First-principles data

Crystal	Symmetry	System	Functional	Remark	Result
amorphous indium gallium zinc oxide with an atomic ratio of In:Ga:Zn = 1:1:4	-	Zn atom (neighbours O at 1.92, 1.94, 2.01 and 2.05 Å; nearest metal Zn at 2.90 Å), undefected host, quenched structure no. 5	r2SCAN ΔSCF	not checked against measurements; a learned potential made the glass	core-electron binding energy shift ΔCEBE of Zn 2p from the Zn mean in the defect-free film -0.08 eV
amorphous In-Ga-Zn oxide (In:Ga:Zn = 2:3:1)	-	Ga atom (bonded to 4 O; 3.36 Å from the defect) at an O vacancy with one H 2.5 Å away (charge -1; as H on metal; the missing O was bonded to 2 Ga and 1 Zn; the metals nearest to the vacant site are Ga at 1.4 Å, Zn at 1.6 Å, Ga at 2.9 Å, Ga at 3.4 Å and Zn at 3.4 Å)	r2SCAN	not checked against measurements; a learned potential made the glass; metals trap two of the electrons, and in HSE06 such forms are almost never as stable as charge +1; without the cell's charged background, about 0.2 eV higher per unit of positive charge; with the core hole its sign may differ	initial-state Ga 1s core-level binding energy shift relative to the Ga average in the defect-free film -0.11 eV; Ga 1s binding energy shift in the initial-state approximation, relative to the same atom without the defect -0.41 eV
amorphous GeSe2	-	reaction Se-Se + HBr → Se-Br + H-Se of one molecule with one Se-Se bond, at one 2.34 Å bond picked as typical, with the attacked Se bonded to 1 Se and 1 Ge, and the leaving Se to 1 Se and 1 Ge at an angle of 102° to the bond, with the molecule beside it, before it reacts	r2SCAN+rVV10	a learned potential made the glass	Bader charge on Se at the site of attack -0.24 e; net atomic charge of the leaving Se from Bader analysis -0.20 e; Bader charge on the Br atom of the molecule -0.29 e; AIM charge on the hydrogen atom being transferred 0.19 e
wz-GaN:Be,Sn with 4.17% Be and 4.17% Sn as percentages of all cation sites	-	fully relaxed, one Ga44Be2Sn2N48 SQS, uniform switching through the layered hexagonal (P6_3/mmc) structure	PBEsol	not checked against measurements	activation barrier for ferroelectric switching 444.9 meV per formula unit; energy offset of the reversed-polarization state from the starting state, without dopant migration 0.0 meV per formula unit; spontaneous polarization P_s (half the switched charge along c) 133.8 μC/cm2
a-InGaZnO4 (6.9 OH/nm²)	-	F atom (in F4Mo; bonded to Mo) of the adsorbed product of the step O-H* + O-MoF5* → (O)2MoF4* + HF (earlier: MoF6 binds at O-H and loses F as HF), adsorption density 0.86 nm⁻²	HSE06 ΔSCF on r2SCAN+rVV10 geometries	its lab check passed, but had no case like this; one small patch, and a learned potential made the glass; the surface is metastable, as it has a lower form; the product may have lower forms	F 1s core ionization energy (relative to the vacuum level of the surface with no adsorbate, calibrated using one experimental peak) 690.58 eV
combined attack of HF and H3O⁺ on a Hf(OH)F2-OHf(OH)3 cluster representing HfO2 with Hf–O bond rupture in aqueous medium	-	pathway via initial coordination of the entering group to the metal, an alternative to the lowest one located, 3 additional explicit waters, preassembled etchant at 1 mol/L	r2SCAN-D4/SMD//B3LYP-D4	this method missed its lab check; a structure keeps a stray imaginary mode; the metal has fewer neighbors than in many solids, so may react far more easily than its film; the metal may hold too few waters; ωB97M-V's barriers on metals are below measured ones; forms with a further bridge, which can be much lower, were left out	Gibbs free energy barrier at 25 °C (largest rise from the reactants or any preceding minimum) 58.6 kJ/mol
Ti2CN	I4_1/amd	Fe_{C}, atomically ordered alloy	r2SCAN	not checked against measurements	dissolution energy of Fe with bulk Fe and diamond as reference states 5.91 eV
amorphous oxide of In and Zn in the atomic ratio 2:1	-	O atom (bonded to 2 In and 2 Zn; 3.92 Å from the defect) at interstitial H (charge -1; as a hydroxyl; nearest metals Zn at 2.4 Å, Zn at 2.6 Å, In at 2.7 Å, In at 2.8 Å and In at 2.8 Å)	r2SCAN	not checked against measurements; a learned potential made the glass; it may ionize in a larger cell; metals trap two of the electrons, and in HSE06 such forms are almost never as stable as charge +1; without the cell's charged background, about 0.2 eV higher per unit of positive charge; with the core hole its sign may differ	initial-state O 1s core-level binding energy shift relative to the O average in the defect-free film -0.65 eV; O 1s binding energy shift in the initial-state approximation, relative to the same atom without the defect -0.42 eV
wurtzite Al0.67Sc0.33N doped with 16.7% Y on the cation sites	-	ε = +1% (biaxial), (0001) film, Al24Sc16Y8N48 SQS supercell, collective wurtzite-to-wurtzite inversion via the layered-hexagonal geometry	PBEsol	the same calculation in r2SCAN+rVV10 missed its lab check; real films switch at far lower fields	intrinsic coercive field from the maximum slope of the switching path, forward 11.3 MV/cm; homogeneous-switching coercive field from the path's steepest slope, backward 11.5 MV/cm
amorphous Ga-Zn oxide (Ga:Zn = 1:1)	-	O vacancy with one H 2.5 Å away (charge 0; as H on metal; the missing O was bonded to 1 Ga and 2 Zn; the metals nearest to the vacant site are Ga at 1.6 Å, Zn at 1.7 Å, Zn at 2.3 Å, Ga at 3.2 Å and Ga at 3.4 Å)	HSE06 on r2SCAN geometries	not checked against measurements; a learned potential made the glass; this form is never the stable one in HSE06	standard deviation of the complete electron paramagnetic resonance line shape from hyperfine coupling to indium, gallium and hydrogen nuclei 28.2 mT; overall ESR hyperfine broadening from In, Ga and H nuclei (standard deviation σ, single dominant nucleus excluded) 2.9 mT; spin participation ratio (as a fraction of a cell of about 160 atoms) 0.037
Si₂Ge≡Ge• centre near the SiO2/relaxed Si0.75Ge0.25(001) interface	-	1.4 Å into the Si0.75Ge0.25 from interface 1, total charge +1, reaction: Ge-H + H on an anion → bare Ge + H2	r2SCAN + harmonic transition-state theory	one path at one site in one model; only H's modes are counted; no tunnelling; the same calculation in HSE06 missed its lab check	k_H/k_D for the reverse reaction at 125 °C 2.3; k_H/k_D for the reverse reaction at 400 °C 2.1
post-reaction complex of the ligand exchange SiHCl2CH2CH3 + Zn(C2H5)2 → SiHCl(CH2CH3)2 + Zn(C2H5)Cl in the gas phase	-	spin singlet	ωB97X-D3(BJ)	-	relative entropy at 298 K and 1 bar (vs. separated reactants) -172.7 J/(mol K); bond length d_Cl–Zn of the additional bond between the two reacting species 2.73 Å; MBO(Cl–Zn) for the additional bond between reactants 1 and 2 0.19; sum of Hirshfeld charges on the atoms of the first reactant -0.18 e
hydroxylated α-Al2O3(0001) surface (15.3 bridging OH nm⁻²)	-	reaction (O)2AlMe* + H2O → (O)2Al(OH)* + CH4 (co-reactant's ligand exchange; following O-H* + AlMe3 → O-AlMe2* + CH4 and then O-H* + O-AlMe2* → (O)2AlMe* + CH4; the grafted Al is bonded to two O and one OH of the surface), 1.37 nm² surface cell	r2SCAN+rVV10	-	d_Al-O (new bond, final state) 1.73 Å
interstitially incorporated H close to where an amorphous Al2O3 film meets a single layer of MoS2	-	distance to interface 1 = 2.4 Å, in a-Al2O3, CN(O) = 1 at q = +1, CN(H) = 1 at q = -1	HSE06+D3(BJ)	one site in one model; a metastable level; the defect moves or rebonds away from this site; this method missed its lab check	energy separation from the monolayer MoS2 VBM up to the (0/-1) transition level 1.16 eV; E_C − ε(0/-1) for monolayer MoS2 0.96 eV; 0/-1 CTL referenced to the VBM of amorphous Al2O3 1.81 eV; E_CBM(a-Al2O3) − ε(0/-1) 3.63 eV
W(110) surface with a 1/2 ML (2×1) oxygen overlayer in threefold sites	-	surface W atom (bonded to H, O and 10 W; 1.1 Å below the adsorbate-free surface's top heavy atom) beside the adsorbed product of the step N2H4 → NHNH2* + H* (N2H4 dissociates at a bond to H), adsorption density 0.88 nm⁻²	r2SCAN+rVV10	the product may have lower forms	W–H bond length 1.85 Å; W–O bond length 2.07 Å; minimum bond distance r_min(W–W) 2.63 Å; longest W–W bond length 3.22 Å
(110)-oriented Si with a HfO2/SiO2 stack on top	-	Si dangling bond (backed by three Si, a centre of the Pb family) with added F near the interface, bottom interface Si(110)/SiO2, no. 4, 0.6 Å on the Si side	r2SCAN	one site in one model; the site was built around H, so may be tight; a lower structure may be missing; not checked against measurements	binding energy referenced to interstitial fluorine 6.5 Å inside the silicon (positive when bound, Fermi level at the silicon valence band edge) 2.70 eV; binding energy E_b vs. F_i located 6.5 Å into the Si (E_F at mid-gap of Si, positive = bound) 3.08 eV; F binding energy referenced to an interstitial site 6.5 Å inside the Si (Fermi energy at the CBM of Si, positive if favorable) 2.91 eV